Simulation summary

Crystal & Space group & System & Functional & Remark & Result \\
\hline
bare Cu(111) surface & - & reaction AlMe3 → AlMe2* + Me* (AlMe3 = trimethylaluminium) at a full inhibitor layer of acetic acid (bound by AcOH → C2H3O2* + ½ H2; 6.7 per nm²), less one molecule per cell,, A = 1.48 nm², P = 10 Pa & transition-state theory on rev-vdW-DF2//r2SCAN+rVV10 & not checked against measurements; from a constrained structure, not a true saddle; the inhibitors move aside, over an unknown barrier; the true top may be higher; with estimated vibrations & log10 of the net rate per site in s⁻¹ at 150 °C, ignoring competing reactions 0.1; log10 of the net rate per site in s⁻¹ at 250 °C, ignoring competing reactions 0.0; log10 of the net rate per site in s⁻¹ at 350 °C, ignoring competing reactions 0.0 \\
O3/Ni(111), clean surface & - & molecularly adsorbed at 1.20 per nm² & r2SCAN+rVV10 & a lower site may have been missed; at best metastable, as a reacted form is lower in r2SCAN+rVV10 & shortest adsorbate–surface O–Ni distance 1.89 Å; largest-magnitude change in O-O bond length on adsorption (signed) 0.206 Å \\
reaction SO2(OH)(g) + e⁻ → SO2⁺(g) + OH(g) + 2e⁻ & - & - & r2SCAN-D4//ωB97X-D3(BJ) & not checked against measurements & thermodynamic threshold (T = 0 K) 13.43 eV \\
elementary step *RuCl2(CO)3 + *Zn(C2H5) → *Zn(C2H5)Cl + *RuCl(CO)3 on the Ru(0001) surface & - & - & optB88-vdW//rev-vdW-DF2 & the same calculation in rev-vdW-DF2 missed its lab check; only an estimate, as no saddle converged; a reactant or product has no intact minimum & activation barrier with respect to the separately adsorbed reactants 0.99 eV \\
clean AlN(0001) with N adatoms & - & reaction 2 N (adatoms) → N2(g) (desorption of a group V dimer) at two adatoms in neighbouring hollows (bare N and bare N), not counting the cost of moving one adatom there from the 2×2 pattern, 1.00 nm² cell & r2SCAN+rVV10 & - & change in zero-point energy on reaction to the separated products -0.15 eV \\
vapor-phase abstraction reaction of ScBr3 with hydrogen atoms producing ScBr2 and HBr & - & - & transition-state theory with Eckart tunneling on CCSD(T)//ωB97X-D3(BJ) & not checked against measurements; in ωB97M-V at 300 °C it's limited by the products' separation, so only an upper bound; overstated, as the saddle lies below the reactants; its basis overbinds saddles with such heavy atoms, so the barrier is probably too low & log10 of the high-pressure-limit rate constant (cm³ molecule⁻¹ s⁻¹) at 100 °C -18.9; log10 of the high-pressure-limit rate constant (cm³ molecule⁻¹ s⁻¹) at 200 °C -16.5; log10 of the high-pressure-limit rate constant (cm³ molecule⁻¹ s⁻¹) at 300 °C -14.9; log10 of the high-pressure-limit rate constant (cm³ molecule⁻¹ s⁻¹) at 400 °C -13.8 \\
polar orthorhombic HfO2 (space group 29) with a cation-site Ti fraction of 6.25% & - & Hf30Ti2O64 SQS supercell, one configuration, matched to the polar phase's (111) plane at +2% biaxial strain, own lowest-energy orientation & r2SCAN+rVV10 & - & effective number of nearest neighbors of Ti 5.5; average bond distance of Ti to its bonded neighbors 1.990 Å; effective number of nearest neighbors of Hf 6.6; average bond distance of Hf to its bonded neighbors 2.135 Å; effective number of nearest neighbors of O 3.3; average bond distance of O to its bonded neighbors 2.124 Å \\
elementary step CH2NH2* + * → CHNH2* + H* on tetragonal MoSi2(112) with Si termination & - & - & optB88-vdW//rev-vdW-DF2 & not checked against measurements; the surface itself rearranges & reaction energy for separately adsorbed reactants and products 0.30 eV \\
a-In–Ga–Zn–O with cation ratio In:Ga:Zn = 3:1:2 & - & In atom (bonded to 5 O and 1 H; to 6 O without the defect; 1.96 Å from the defect) at an O vacancy holding one H (charge +1; as H on metal; the missing O was bonded to 2 In, 1 Ga and 1 Zn; nearest metals Zn at 1.8 Å, In at 2.0 Å, In at 2.1 Å, Ga at 2.8 Å and Ga at 3.5 Å) & r2SCAN & not checked against measurements; a learned potential made the glass; without the cell's charged background, about 0.2 eV higher per unit of positive charge; with the core hole its sign may differ & initial-state In 1s binding energy relative to the average for indium in the defect-free film 1.00 eV; In 1s binding energy shift in the initial-state approximation, relative to the same atom without the defect 0.12 eV \\
a-In–Ga–Zn–O with cation ratio In:Ga:Zn = 1:3:2 & - & Ga atom (bonded to 4 O at 1.80 to 1.88 Å) (the lower in coupling of 2 such), quenched, defect-free, sample ID 4 & HSE06 on r2SCAN geometries & such values missed their lab check; a learned potential made the glass & ⁷¹Ga quadrupole coupling constant (C_Q) -11.9 MHz \\
Mg4Rh7As6 & Im-3m & r2SCAN structure & LAK & - & vF (Fermi-surface average) 3.60 ×10⁵ m/s \\
monoclinic zirconia & - & O_i–O_i complex, charge +1, spin 1/2, about C1 symmetry, nucleus: O with 1 O at 1.36 Å and 3 Zr at 2.20 to 2.39 Å, 1.36 Å from the atom with the most spin & HSE06 & - & isotropic ¹⁷O hyperfine constant A_iso -19.4 MHz; uniaxial hyperfine constant b of the oxygen-17 nucleus (A∥ = a + 2b) -32.6 MHz; oxygen-17 quadrupole coupling constant (QCC) -15.5 MHz; ηQ 0.28; Voronoi atomic spin population ρ 0.162 electrons; s contribution to the site's PAW-sphere spin magnetisation 0.003 electrons \\
helium–cadmium neutral-atom pair in isolation & - & lowest state found, E(AB) − E(A) − E(B) & scalar-relativistic CCSD(T) & not checked against measurements & E_int at R = 0.7 Å 78.76 eV; E_int at R = 0.8 Å 50.78 eV; E_int at R = 0.9 Å 33.27 eV; E_int at R = 1 Å 21.99 eV; E_int at R = 1.1 Å 14.71 eV; E_int at R = 1.2 Å 10.01 eV \\
pristine Mo(110) & - & O atom (bonded to C, and to Mo of the surface) of intact adsorbed tricarbonyl(1,3-cyclohexadiene)ruthenium, adsorbate coverage of 0.89 per nm² & r2SCAN+rVV10 & - & O–C bond length 1.27 Å; adsorbate–substrate bond distance d(O–Mo) 2.17 Å; vertical position with respect to the top non-H surface atom prior to adsorption 2.2 Å \\
removal of PH3 from gaseous Fe(CO)3(PH3) to leave Fe(CO)3 & - & - & r2SCAN-D4//ωB97X-D3(BJ) & not checked against measurements; a ground state's spin is unsure & bond dissociation energy at 0 K 1.32 eV \\
the aqueous cleavage of the Si-O bond of SiF3-OSiH3 (a cluster model of SiO2) by F⁻ & - & 3 further explicit waters, etchant at 1 mol/L, an alternative to the lowest path found, associative path & PBE0-D3(BJ)/SMD//B3LYP-D4 & this method missed its lab check; rough, as a constrained structure stands in for a saddle & Δ‡G at 25 °C (greatest increase from the reactants or any preceding local minimum) 50.8 kJ mol⁻¹ \\